DFT results

| Formula | Space group | Case | Method | Remark | Result |
|---|---|---|---|---|---|
| alpha-quartz silica | P3221, trigonal | vacancy-aluminum pair (V_O–Al_Si), defect charge of -1 | DFT-r2SCAN | - | Bader charge of one Si atom 1.9 Å from the defect center 1.78 e; Bader charge of one O atom 2.0 Å from the defect center -1.62 e; mean Bader charge on 2 O atoms at 2.1 Å from the defect centre -1.62 e; Bader charge of one O atom 2.9 Å from the defect center -1.63 e; Bader charge of one O atom 3.0 Å from the defect center -1.62 e; Bader charge of one O atom 3.1 Å from the defect center -1.63 e |
| bare NiSi(010), in the setting Pnma, whose b is the shortest axis | - | surface Si atom (bonded to 4 Ni and Si, and to Si of the adsorbate; 0.1 Å above the adsorbate-free surface's top heavy atom) beside reacted trisilylamine (split into H7NSi3 (on Ni and Si), H (on Si) and H (on Ni)), coverage 0.89 per nm² | r2SCAN on r2SCAN+rVV10 geometries | the thin slab distorts; the surface is metastable, as it has a lower form; other products may be lower | Q_Bader of Si (ground state) 0.47 e; Bader charge on core-ionised Si, counting the hole's positive charge -0.64 e |
| β-silicon nitride | - | silicon-aluminum pair (Si_N–Al_Si), q = +2, N site (3 × Si, 1.73 Å) | DFT-r2SCAN | - | mean Bader charge on 2 Si atoms at 4.1 Å from the defect centre 3.07 e; mean Bader charge on 2 N atoms at 4.2 Å from the defect centre -2.30 e |
| hydroxyl-covered monoclinic HfO2(-111) with OH densities of 2.3 nm⁻² (terminal) and 2.3 nm⁻² (bridging) | - | Si atom (bonded to 3 H and N, and to 2 O of the surface) of intact adsorbed trisilylamine, coverage 0.76 × 10¹⁴ cm⁻² | r2SCAN on r2SCAN+rVV10 geometries | - | Q_Bader of Si (ground state) 2.91 e; Bader charge on core-ionised Si, counting the hole's positive charge 2.33 e; Bader electron gain ΔN of the adsorbate in response to core ionization (overestimates the transferred charge) 0.41 |
| clean C54 TiSi2(001) surface | - | surface Si atom (bonded to 2 Si and 4 Ti, and to Pt of the adsorbate; level with the adsorbate-free surface's top heavy atom; one of 2 alike) beside reacted Pt(MeCp)Me3 (split into C3H9Pt (on Si and Ti) and C6H7 (on Ti)), coverage 0.64 × 10¹⁴ cm⁻² | r2SCAN on r2SCAN+rVV10 geometries | the thin slab distorts; the surface is metastable, as it has a lower form; other products may be lower | Q_Bader of Si (ground state) -0.23 e; Bader charge on core-ionised Si, counting the hole's positive charge -0.89 e; highest minus lowest initial-state Si 2p3/2 core-level shift (CLS) among like atoms 0.26 eV |
| cubic iridium | Fm-3m, cubic | vacancy-assisted silicon migration, on the Ir sublattice, in a pair with one Ir vacancy | DFT-r2SCAN | - | QTAIM charge of Si in the ground-state configuration 0.97 e; Si magnetic moment in the lowest-energy configuration 0.0 μ_B; ground-state relaxation volume -6.8 Å^3; closest Si-Ir contact in the lowest-energy structure 2.59 angstrom |
| adsorbate-free Si(100) with buckled Si-Si dimers in a p(2×2) arrangement | - | surface Si atom (bonded to 3 Si, and to Si of the adsorbate; 0.3 Å below the adsorbate-free surface's top heavy atom) beside reacted SiMe2Cl2 (split into C2H6ClSi (on Si) and Cl (on Si)), coverage 0.85 × 10¹⁴ cm⁻² | r2SCAN on r2SCAN+rVV10 geometries | other products may be lower | Q_Bader of Si (ground state) 0.10 e; Bader charge on core-ionised Si, counting the hole's positive charge -1.47 e |
| 4H-silicon carbide | - | vacancy-phosphorus pair (V_C–P_C), 4H polytype, charge -1, on the C site with 4 Si at 1.88 to 1.90 Å, atom: Si with 2 C at 2.23 to 2.29 Å, 1 P at 2.28 Å and 3 Si at 2.30 to 2.46 Å, 2.3 Å from the defect | DFT-r2SCAN | - | QTAIM atomic charge of Si in the ground state 1.50 e; shift in the QTAIM atomic charge of Si from its value in the defect-free crystal -1.24 e |
| clean (100) surface of MgO | - | Si atom (bonded to 3 H and N; one of 2 alike) of intact adsorbed trisilylamine, coverage 0.71 × 10¹⁴ cm⁻² | r2SCAN on r2SCAN+rVV10 geometries | at best metastable, as a reacted form is lower | Q_Bader of Si (ground state) 2.74 e; Bader charge on core-ionised Si, counting the hole's positive charge 2.02 e; Bader electron gain ΔN of the adsorbate in response to core ionization (overestimates the transferred charge) 0.15 |
| clean CoSi2(111) with the surface stacking sequence Si/Co/Si | - | surface Si atom (bonded to 3 Co and 3 Si, and to F of the adsorbate; 0.2 Å below the adsorbate-free surface's top heavy atom; one of 3 alike) beside reacted ClF3 (split into Cl (on Si) and 3 × F (on Si)), coverage 0.91 × 10¹⁴ cm⁻² | r2SCAN on r2SCAN+rVV10 geometries | other products may be lower | Q_Bader of Si (ground state) 1.14 e; Bader charge on core-ionised Si, counting the hole's positive charge 0.38 e; highest minus lowest initial-state Si 2p3/2 core-level shift (CLS) among like atoms 0.05 eV |
| Si0.5Ge0.5(100)-(2×1) with the dangling bond of every dimer atom saturated by one H | - | surface Si atom (bonded to H, Si and Ge, and to Si of the adsorbate; 0.1 Å above the adsorbate-free surface's top heavy atom) beside reacted SiCl2 (inserted into a surface Ge-Si bond), coverage 0.82 × 10¹⁴ cm⁻² | r2SCAN on r2SCAN+rVV10 geometries | one random arrangement of the alloy; other products may be lower | Q_Bader of Si (ground state) 0.80 e; Bader charge on core-ionised Si, counting the hole's positive charge -0.53 e |
| Ru(0001), with a quarter layer of O in hcp hollows (2×2) | - | Si atom (bonded to 3 H and N) of intact adsorbed SiH3(NMe2), coverage 0.99 per nm² | r2SCAN on r2SCAN+rVV10 geometries | at best metastable, as a reacted form is lower | Q_Bader of Si (ground state) 2.69 e; Bader charge on core-ionised Si, counting the hole's positive charge 1.84 e; Bader electron gain ΔN of the adsorbate in response to core ionization (overestimates the transferred charge) 0.44 |